Simulation summary

According to LDA, the (010) surface of Sr5Si4 (C2/m) (d_slab = 9.6 Å) (remark: doubtful: it includes the strain energy of another functional's geometry) has an E_surf of 1.1 J m-2.

According to MS-PBEl, the (010) surface of Pb2CdSeTe2 (Imm2) (d_slab = 9.3 Å) (remark: doubtful: it includes the strain energy of another functional's geometry) has an E_surf of 0.1 J m-2.

According to PBEsol, the (101) surface of MoPt5Cu4 (P4/mmm) (d_slab = 5.4 Å) has an E_surf of 2.2 J m-2.

According to HSE06, the (001) surface of MgLa2 (Cmcm) (d_slab = 5.7 Å) (remark: doubtful: it includes the strain energy of another functional's geometry) has an E_surf of 0.7 J m-2.

At the LDA level, the (100) surface of Tl3SeF (P2_1/m) (d_slab = 15.2 Å) (remark: doubtful: it includes the strain energy of another functional's geometry) shows an E_surf of 0.3 J m-2.

According to PBEsol, the (100) surface of BaLaAu4 (I-4m2) (6.3 Å film) (remark: doubtful: the cell's symmetry or starting geometry may have kept it from a lower structure) has an E_surf of 0.9 J m-2.

According to PET-OMAD-S (machine-learned potential), the (100) surface of Rh3In (Pmmn) (4.5 Å film) has an E_surf of 1.5 J m-2.

At the PBEsol level, the (11-20) surface of HfTaB4 (P6/mmm) (d_slab = 7.8 Å) shows an E_surf of 3.2 J m-2.

At the SevenNet-l3i5 (machine-learned potential) level, the (001) surface of Ru5Pt4 (I4/mmm) (d_slab = 3.8 Å) shows an E_surf of 1.9 J m-2.

According to r2SCAN+SOC, the (10-11) surface of Pt2Ag (P-3m1) (d_slab = 13.6 Å) (remark: doubtful: it includes the strain energy of another functional's geometry) has an E_surf of 1.7 J m-2.

At the PET-OMat-S (machine-learned potential) level, the (110) surface of YRhPdIn (F-43m) (7.0 Å film) shows an E_surf of 0.9 J m-2.

At the MACE-MPA-0 (machine-learned potential) level, the (100) surface of gamma-TeO2 (P212121) (10.7 Å film) shows an E_surf of 0.5 J m-2.